{"formula": "S₅SeSn₃", "sg": "P3m1", "case": "substitutional chlorine impurity at the sulfur site (site 1 of 5), sublattice concentration 1/20", "xc": "PBE+D3(BJ)", "substitution energy [eV]": -0.26}
{"formula": "monoclinic ZrO2", "sg": "P21/c", "case": "Y substituting for Zr, 1 in 8", "xc": "rVV10", "remark": "doubtful: it includes the strain energy of another functional's geometry", "substitution energy [eV]": 2.18}
{"formula": "AlGaO₃", "sg": "R3c", "case": "substitutional germanium impurity at the aluminum site, sublattice concentration 1/8", "xc": "DFT (LDA)", "remark": "doubtful: it includes the strain energy of another functional's geometry", "substitution energy [eV]": 6.42}
{"formula": "Fe₂HfO₆Zn", "sg": "R3", "case": "substitutional nitrogen impurity at the oxygen site (site 2 of 2), sublattice concentration 1/24", "xc": "r²SCAN+rVV10", "remark": "doubtful: it includes the strain energy of another functional's geometry", "substitution energy [eV]": 4.42}
{"formula": "GeMg₄O₈Si", "sg": "Ima2", "case": "substitutional copper impurity at the magnesium site (site 1 of 4), sublattice concentration 1/8", "xc": "DFT (LDA)", "remark": "doubtful: it includes the strain energy of another functional's geometry", "substitution energy [eV]": 4.83}
{"formula": "AlGa₃Sb₄", "sg": "P-43m", "case": "substitutional indium impurity at the aluminum site, sublattice concentration 1/4", "xc": "DFT-PBE", "remark": "doubtful", "substitution energy [eV]": 0.15}
{"formula": "AlInN₂", "sg": "P3m1", "case": "substitutional cadmium impurity at the aluminum site, sublattice concentration 1/9", "xc": "DFT-r2SCAN", "substitution energy [eV]": 4.82}
{"formula": "ZrWMo2Si4", "sg": "Pmm2", "case": "Ag substituting for W, 1 in 4", "xc": "r²SCAN+SOC", "remark": "doubtful: it includes the strain energy of another functional's geometry", "substitution energy [eV]": 0.89}
{"formula": "tetragonal rutile O₂Sn", "case": "substitutional indium impurity at the tin site, sublattice concentration 1/8", "xc": "DFT-PBEsol", "remark": "doubtful: it includes the strain energy of another functional's geometry", "substitution energy [eV]": 2.45}
{"formula": "AlGa₄InSb₆", "sg": "P3m1", "case": "substitutional silicon impurity at the gallium site (site 4 of 4), sublattice concentration 1/12", "xc": "DFT-PBE", "substitution energy [eV]": 1.10}
{"formula": "Zr3VC4", "sg": "Pm-3m", "case": "Ta substituting for V, 1 in 4", "xc": "rev-vdW-DF2", "remark": "doubtful: it includes the strain energy of another functional's geometry", "substitution energy [eV]": -1.66}
{"formula": "MgCd5Se3Te3", "sg": "P3m1", "case": "S substituting for Te (next to 3 Cd and 1 Mg), 1 in 9", "xc": "SevenNet-l3i5 (machine-learned potential)", "substitution energy [eV]": -0.51}
{"formula": "Al₃Ru₂", "sg": "I4/mmm", "case": "substitutional cadmium impurity at the aluminum site (next to 9 Al and 5 Ru), sublattice concentration 1/27", "xc": "r²SCAN+D3(BJ)", "substitution energy [eV]": 2.63}
{"formula": "CuS", "sg": "P4₂/mmc", "case": "substitutional silver impurity at the copper site, sublattice concentration 1/16", "xc": "r²SCAN+rVV10", "remark": "doubtful: it includes the strain energy of another functional's geometry", "substitution energy [eV]": 0.40}
{"formula": "defect chalcopyrite CdIn2Te4", "sg": "I-4", "case": "Sb substituting for Cd, 1 in 5", "xc": "DFT-r2SCAN", "remark": "doubtful", "substitution energy [eV]": 2.75}
{"formula": "NiSeTe", "sg": "P3m1", "case": "substitutional chlorine impurity at the tellurium site, sublattice concentration 1/9", "xc": "DFT (LDA)", "remark": "doubtful: it includes the strain energy of another functional's geometry", "substitution energy [eV]": -0.53}